Calculations on ordered Mg0.25Cd0.5Zn0.25Se (I-4) with r2SCAN+rVV10 yield an elongation of the equilibrium crystal habit of 1, an equilibrium crystal shape (ECS) flatness of 1, a percentage of total facet area from the dominant form in the equilibrium morphology of 67 %, a weighted surface energy γ̄ (Wulff shape) of 0.53 J/m², an E_f of a 5 nm nanoparticle of -0.811 eV per atom and a sphericity Ψ of the equilibrium particle shape of 0.90. With r2SCAN+rVV10, we obtain for Ag2 Be1 Ge1 Se4 (I-4) an elongation of the equilibrium crystal habit of 1.06, an equilibrium crystal shape (ECS) flatness of 1, a weighted surface energy γ̄ (Wulff shape) of 0.53 J/m², an E_f of a 5 nm nanoparticle of -0.300 eV per atom, a sphericity Ψ of the equilibrium particle shape of 0.93 and an A({001})/A_total from the Wulff construction of 0.0 %. With r2SCAN+rVV10, we obtain for Ir1 O5 Sr2 (Pnma) an elongation of the equilibrium crystal habit of 1.36, an equilibrium crystal shape (ECS) flatness of 1.01, a percentage of total facet area from the dominant form in the equilibrium morphology of 36 %, a weighted surface energy γ̄ (Wulff shape) of 0.998 J/m², an E_f of a 5 nm nanoparticle of -2.014 eV per atom and a sphericity Ψ of the equilibrium particle shape of 0.92. With r2SCAN+rVV10, we obtain for Cu1 Ge1 Y2 (Amm2) an elongation of the equilibrium crystal habit of 1, an equilibrium crystal shape (ECS) flatness of 1.205, a percentage of total facet area from the dominant form in the equilibrium morphology of 57 %, a weighted surface energy γ̄ (Wulff shape) of 1.23 J/m², an E_f of a 5 nm nanoparticle of -0.433 eV per atom and a sphericity Ψ of the equilibrium particle shape of 0.89. Calculations on Hf1 N6 Sc5 (C2/m) with r2SCAN meta-GGA yield an elongation of the equilibrium crystal habit of 1, an equilibrium crystal shape (ECS) flatness of 1, a weighted surface energy γ̄ (Wulff shape) of 1.46 J/m², an E_f of a 5 nm nanoparticle of -2.042 eV per atom and a sphericity Ψ of the equilibrium particle shape of 0.81. With r2SCAN meta-GGA, we obtain for Si3 Ti3 V2 (P6_3/mcm) an elongation of the equilibrium crystal habit of 1, an equilibrium crystal shape (ECS) flatness of 1.07, a percentage of total facet area from the dominant form in the equilibrium morphology of 28 %, a weighted surface energy γ̄ (Wulff shape) of 2.51 J/m², an E_f of a 5 nm nanoparticle of -0.525 eV per atom and a sphericity Ψ of the equilibrium particle shape of 0.98. Calculations on CaSiO3-walstromite with r2SCAN meta-GGA yield an elongation of the equilibrium crystal habit of 1.25, an equilibrium crystal shape (ECS) flatness of 1.5, a percentage of total facet area from the dominant form in the equilibrium morphology of 44 %, a weighted surface energy γ̄ (Wulff shape) of 0.68 J/m², an E_f of a 5 nm nanoparticle of -3.184 eV per atom and a sphericity Ψ of the equilibrium particle shape of 0.795. Calculations on Mn1 S8 Ti4 (P-3m1) with r2SCAN+rVV10 yield an elongation of the equilibrium crystal habit of 1, an equilibrium crystal shape (ECS) flatness of 3.6, a percentage of total facet area from the dominant form in the equilibrium morphology of 63 %, a weighted surface energy γ̄ (Wulff shape) of 0.38 J/m², an E_f of a 5 nm nanoparticle of -1.387 eV per atom and a sphericity Ψ of the equilibrium particle shape of 0.70. With r2SCAN meta-GGA, we obtain for La1 O3 Rh1 (Cmcm) an elongation of the equilibrium crystal habit of 1.34, an equilibrium crystal shape (ECS) flatness of 1.03, a percentage of total facet area from the dominant form in the equilibrium morphology of 42 %, a weighted surface energy γ̄ (Wulff shape) of 1.36 J/m², an E_f of a 5 nm nanoparticle of -2.186 eV per atom and a sphericity Ψ of the equilibrium particle shape of 0.91. Calculations on BiInTe2 (R-3m) with r2SCAN+rVV10 yield an elongation of the equilibrium crystal habit of 1, an equilibrium crystal shape (ECS) flatness of 1.17, a percentage of total facet area from the dominant form in the equilibrium morphology of 33 %, a weighted surface energy γ̄ (Wulff shape) of 0.39 J/m², an E_f of a 5 nm nanoparticle of -0.188 eV per atom and a sphericity Ψ of the equilibrium particle shape of 0.95. Calculations on ZnSc3N2 (P63/mmc) with r2SCAN meta-GGA (remark: with most of the surface rearranged) yield an elongation of the equilibrium crystal habit of 1.25, an equilibrium crystal shape (ECS) flatness of 1, a weighted surface energy γ̄ (Wulff shape) of 1.336 J/m², an E_f of a 5 nm nanoparticle of -1.334 eV per atom and a sphericity Ψ of the equilibrium particle shape of 0.90. Calculations on kotulskite (PdTe) (P6_3/mmc) with r2SCAN+rVV10 (remark: with most of the surface rearranged) yield an elongation of the equilibrium crystal habit of 1.17, an equilibrium crystal shape (ECS) flatness of 1, a weighted surface energy γ̄ (Wulff shape) of 0.651 J/m², an E_f of a 5 nm nanoparticle of -0.249 eV per atom and a sphericity Ψ of the equilibrium particle shape of 0.93.